First-principles data

Calculations on Cl on O's site next to Ge on Zr's site in monoclinic ZrO2 (space group P21/c) (charge +1, on the O site with 3 Zr at 2.05 to 2.16 Å, atom: Ge with 5 O at 1.83 to 1.96 Å and 1 Cl at 2.32 Å, part of the defect) with r2SCAN ΔSCF (remark: such values missed their lab check) yield a Ge 2p binding energy minus that of germanium substituting for zirconium in charge state 0 of 0.29 eV, an initial-state term of ΔE$_B$(Ge 2p) (reference: Ge on the Zr site, defect charge 0) of 0.31 eV and a final-state relaxation contribution to the Ge 2p BE shift (reference: Ge on the Zr sublattice at charge 0) of -0.02 eV. With scalar-relativistic PBE0, we obtain for an isolated system of one neutral nickel atom and one neutral strontium atom (lowest state found, E(AB) − E(A) − E(B)) (remark: not checked against measurements) an interaction energy at a separation of 2 Å of -0.338 eV. Calculations on the gas-phase electron-impact dissociative ionization e + RuH$_2$ → RuH⁺ + H + 2e with ωB97M-V//ωB97X-D3(BJ) (remark: not checked against measurements; a ground state's spin is unsure) yield a thermodynamic threshold (T = 0 K) of 10.85 eV. Calculations on Gd,Nb-codoped polar orthorhombic Hf$_{0.5}$Zr$_{0.5}$O$_2$ (Pca2₁) with 12.5% Gd and 12.5% Nb on the cation sites (unstressed, disorder represented by a single Hf$_{12}$Zr$_{12}$Gd$_4$Nb$_4$O$_{64}$ quasirandom cell) with r²SCAN yield a tr(ε^S)/3 (static, relative) of 27.7, a static dielectric tensor component ε$_{11}$ at fixed strain, with 1 along the long axis a of 22.5, a strain-clamped static dielectric constant ε$_{bb}$ of 30.0 and a static dielectric constant along the polar c axis at fixed strain of 30.5. With rev-vdW-DF2//r2SCAN+rVV10, we obtain for HfI4 adsorbed on a full inhibitor layer of aniline (bound by aniline → C6H6N* + ½ H2; 2.0 per nm²), less one molecule per cell, on bare tungsten(110) (supercell area of 1.48 nm²) (remark: not checked against measurements) an adsorption energy for molecular (undissociated) adsorption, negative if favourable of -4.14 eV. With rev-vdW-DF2//r2SCAN+rVV10, we obtain for bis(ethylcyclopentadienyl)ruthenium adsorbed on a full inhibitor layer of butylphosphonic acid (bound by BuPO3H2 + OH* → PC4H10O3* + H2O; 0.7 per nm²) on methylated a-SiO$_2$ (SiOCH model) with 2.8 Si-CH$_3$ and 1.4 OH per nm² (supercell area of 1.45 nm²) (remark: not checked against measurements; one patch of a glass that a learned potential made; the slab may have a lower form) an adsorption energy for molecular (undissociated) adsorption, negative if favourable of -0.83 eV. With scalar-relativistic Hartree-Fock, we obtain for an isolated system of one neutral thallium atom and one neutral lead atom (lowest-lying state found, central collision (b = 0), energy in the centre-of-mass frame) (remark: not checked against measurements) a closest-approach distance at 300 eV of 1.086 Å, a closest-approach distance at 1000 eV of 0.821 Å and a closest-approach distance at 3000 eV of 0.612 Å. With HSE06, we obtain for the (Zn$_{\mathrm{Si}}$–Zn$_{\mathrm{Si}}$) defect complex in Si (charge -1, spin 1/2, about C2h symmetry, nucleus: Zn with 3 Si at 2.33 to 2.38 Å and 1 Zn at 2.87 Å, part of the defect, 2.38 Å from the atom with the most spin, mean of 2 alike) (remark: probably depends on the cell's size) a quadrupole coupling constant of ⁶⁷Zn of 59.6 MHz, an electric field gradient asymmetry parameter of 0.41, a Voronoi atomic spin population ρ of 0.058 electrons, a N$_s$↑ − N$_s$↓ in the atom's PAW sphere of -0.002 electrons, a l = 1 component of the spin population in the atom's PAW sphere of 0.033 electrons and a d-orbital spin population in the atom's PAW sphere of 0.006 electrons.